Calculated properties

According to PET-OMat-S (machine-learned potential), ScAlN2 (space group P4/mmm) (+1% uniaxial strain along [100]) has an energy relative to the unstrained cell of 1.225 meV/atom and a uniaxial stress, positive in tension of 3.913 GPa.

At the MACE-MPA-0+D3(BJ) (machine-learned potential) level, Sb4S3Te3 (space group C2/m) (+1.5% biaxial strain in the (100) plane) shows an energy relative to the unstrained cell of 2.265 meV/atom and a mean in-plane stress, positive in tension of 0.837 GPa.

At the WC level, rhombohedral Pb1 S2 Sn1 (space group R$\bar{3}$m, No. 166) ((11$\bar{2}$0) plane strained biaxially by +1.5%) shows an energy relative to the unstrained cell of 3.477 meV/atom and a mean in-plane stress, positive in tension of 1.608 GPa.

At the SevenNet-0 (machine-learned potential) level, Sr2ZrRuO6 (space group I4/m) (+1.2% uniaxial strain along [100]) shows an energy relative to the unstrained cell of 0.876 meV/atom and a uniaxial stress, positive in tension of 1.742 GPa.

At the PET-OMAD-S (machine-learned potential) level, C54-TiSi$_2$ ((001) plane strained biaxially by +1.2%) shows an energy relative to the unstrained cell of 3.450 meV/atom and a mean in-plane stress, positive in tension of 3.284 GPa.

According to MACE-MPA-0 (machine-learned potential), Ge3N4 (space group I-43d) (+1.2% uniaxial strain along [110]) has an energy relative to the unstrained cell of 1.303 meV/atom and a uniaxial stress, positive in tension of 3.000 GPa.

According to PET-MAD-S 1.6 (machine-learned potential), AlPO4 (space group I-4) (+1% biaxial strain in the (001) plane) has an energy relative to the unstrained cell of 0.451 meV/atom and a mean in-plane stress, positive in tension of 0.450 GPa.

According to PET-OMat-S+D3(BJ) (machine-learned potential), orthorhombic Fe1 S1 Te1 (space group Pmn2$_1$, No. 31) (+6.75% [001]/[100] shear strain) has an energy relative to the unstrained cell of 16.31 meV/atom and a shear stress of 4.787 GPa.

At the GGA-PBEsol level, MgZn2-type HfAl$_2$ ((0001) plane strained biaxially by +2%) shows an energy relative to the unstrained cell of 11.12 meV/atom and a mean in-plane stress, positive in tension of 5.137 GPa.

According to Tersoff (force field), zinc blende SiGe (uniaxially strained by +2% along [111], zero transverse strain) has an energy relative to the unstrained cell of 4.630 meV/atom and a uniaxial stress, positive in tension of 3.437 GPa.

At the RPBE level, TiPtSi (space group F-43m) (-1% uniaxial strain along [001]) shows an energy relative to the unstrained cell of 0.671 meV/atom and a uniaxial stress, positive in tension of -1.236 GPa.

At the PET-OMat-S (machine-learned potential) level, tetragonal B4 C4 Ca1 Ti1 (space group P4/m, No. 83) ((001) in-plane biaxial strain of -3%, no out-of-plane cell relaxation) shows an energy relative to the unstrained cell of 42.00 meV/atom and a mean in-plane stress, positive in tension of -25.41 GPa.

At the PET-MAD-S 1.6 (machine-learned potential) level, trigonal Bi1 In1 Ni1 Zn1 (space group P3m1, No. 156) ((0001) in-plane biaxial strain of +1.5%, no out-of-plane cell relaxation) shows an energy relative to the unstrained cell of 4.315 meV/atom and a mean in-plane stress, positive in tension of 2.189 GPa.

At the MEAM (force field) level, hexagonal close-packed Rh ([0001] axis strained uniaxially by +1%) shows an energy relative to the unstrained cell of 2.059 meV/atom and a uniaxial stress, positive in tension of 4.729 GPa.

According to PET-OMat-S (machine-learned potential), ScNi5 (space group P6/mmm) (-2.4% uniaxial strain along [0001]) has an energy relative to the unstrained cell of 6.429 meV/atom and a uniaxial stress, positive in tension of -6.676 GPa.

At the PET-OMat-S (machine-learned potential) level, monoclinic Bi1 Ge1 Sb1 Te4 (space group C2/m, No. 12) ((001) plane strained biaxially by +1%) shows an energy relative to the unstrained cell of 0.824 meV/atom and a mean in-plane stress, positive in tension of 0.456 GPa.

At the MACE-MPA-0 (machine-learned potential) level, NbMo3C2N2 (space group P3m1) (+0.8% uniaxial strain along [11-20]) shows an energy relative to the unstrained cell of 0.860 meV/atom and a uniaxial stress, positive in tension of 3.281 GPa.

According to GGA-PBEsol, monoclinic Pb6 S5 Se1 (space group C2/m, No. 12) ((100) plane strained biaxially by -1.5%) has an energy relative to the unstrained cell of 4.253 meV/atom and a mean in-plane stress, positive in tension of -1.733 GPa.

At the GGA-PBEsol level, orthorhombic C1 Li1 (space group Immm, No. 71) ((001) plane strained biaxially by +3%) shows an energy relative to the unstrained cell of 6.556 meV/atom and a mean in-plane stress, positive in tension of 3.442 GPa.

According to GGA-PBE, marcasite-type NiSb$_2$ ((001) plane strained biaxially by +1.2%) (remark: doubtful) has an energy relative to the unstrained cell of 3.155 meV/atom.

According to GFN1-xTB (tight binding), hexagonal C1 Si1 (space group P$\bar{6}$m2, No. 187) ([1$\bar{1}$00] axis strained uniaxially by +1%) has an energy relative to the unstrained cell of 1.709 meV/atom and a uniaxial stress, positive in tension of 3.436 GPa.

At the SevenNet-l3i5 (machine-learned potential) level, tetragonal C1 N1 Zr2 (space group P4/mmm, No. 123) ((001) plane strained biaxially by -1.2%) shows an energy relative to the unstrained cell of 6.001 meV/atom and a mean in-plane stress, positive in tension of -6.476 GPa.

At the PET-OMAD-S (machine-learned potential) level, hexagonal N2 Ti1 Zr1 (space group P$\bar{6}$m2, No. 187) ((0001) plane strained biaxially by -0.75%) shows an energy relative to the unstrained cell of 2.072 meV/atom and a mean in-plane stress, positive in tension of -4.240 GPa.

At the GGA-PBE level, Al1 Sb1 ((001) in-plane biaxial strain of +1.6%, no out-of-plane cell relaxation) (remark: doubtful: it includes the strain energy of another functional's geometry) shows an energy relative to the unstrained cell of -4.267 meV/atom.